DFT results

| compound | symmetry | case | functional | remark | surface energy γ [J m⁻²] |
|---|---|---|---|---|---|
| ScPdAg(010) | Cmcm | film thickness 13.7 Å | HSE06 | doubtful: it includes the strain energy of another functional's geometry | 1.75 |
| half-Heusler ErAuSn(110) | F-43m | film thickness 4.7 Å | r2SCAN | - | 1.16 |